Calculated properties

A V_O (q = 0) center in BeO (space group P63/m, hexagonal) (36-atom cell) was studied in r2SCAN, where its mean outward shift of the defect site's first shell of neighbours equals -0.050 Å and its largest shift of a host atom equals 0.107 Å.
Ir3Ni7 (space group C2/m) was studied in SevenNet-l3i5 (machine-learned potential), where its volume equals 11.9 Å³/atom.
Cu4Sc3Y (space group P4/mmm, tetragonal) was studied in r2SCAN, where its lattice constant a equals 4.655 Å and its lattice constant c equals 6.603 Å.
A Be_Ge center in A15-type V3Ge (1 in 8) was studied in HISS, where its density of states within about 0.4 eV of the Fermi level equals 0.850 states/eV per atom.
Within HSE06, AlWMo4 (space group C2/m, monoclinic) is found to have a volume of 15.3 Å³/atom.
Within r2SCAN+rVV10, Br substituting for Se (site 1 of 4) in GeBi4Se7 (space group P-3m1) (1 in 21) is found to have a lattice constant a of 4.142 Å, a lattice constant c of 22.81 Å, a mean distance from the doped site to its 6 nearest neighbours of 3.224 Å and a change in volume per atom of 1.152 %.
A Sn_Si center in ZnCaSi (space group P63/mmc, hexagonal) (12.5% Sn) was studied in r2SCAN, where its lattice constant a equals 4.237 Å, its lattice constant c equals 8.322 Å, its mean distance from the doped site to its 3 nearest neighbours equals 2.568 Å and its change in volume per atom equals 2.459 %.
a (010)-oriented orthorhombic KCNS surface (6.6 Å film) was studied in vdW-DF-C09, where its calculated smallest direct gap equals 4.365 eV.
An Au_Cd center in InCdPS (space group R3m, rhombohedral) (1 in 7) was studied in RS-DDH (remark: doubtful: the k-mesh, or the interpolation on it, may be too coarse), where its calculated widest gap near the Fermi level equals 0.851 eV.
A two-dimensional crystal of GeAsSe (space group C2/m, monoclinic) (5 layers) was studied in r2SCAN+D3(BJ), where its cleavage energy equals 0.39 J/m2.
Within r2SCAN, a neutral Cr vacancy in Rb2CrF5 (space group P4/mmm) (32-atom cell) is found to have a mean outward shift of the defect site's first shell of neighbours of 0.446 Å and a largest shift of a host atom of 0.624 Å.
Within r2SCAN, SnZn2GeP4 (space group Pm, monoclinic) is found to have a lattice constant a of 6.781 Å, a lattice constant b of 3.931 Å, a lattice constant c of 6.792 Å, a density of 4.340 g/cm³, a mean distance to the nearest neighbour of 2.351 Å and a mean distance from Sn to its 4 nearest neighbours of 2.526 Å.
Within r2SCAN, Nb3Mo3PtAl (space group R3) is found to have a lattice constant a of 7.185 Å and a lattice constant c of 8.743 Å.
a (0001)-oriented Al4Ir3 surface (space group R-3m, rhombohedral) (20.2 Å film) was studied in mBEEF, where its work function equals 4.70 eV.
A two-dimensional crystal of MoTe2 (space group P-6m2, hexagonal) (4 layers) was studied in rVV10, where its hole mass (harmonic mean over directions) equals 0.707 m_e.
Ag substituting for Ni in Zr2Ti3Ni2 (space group C2/m) (1 in 8) was studied in HSE06, where its density of states within about 0.4 eV of the Fermi level equals 0.677 states/eV per atom.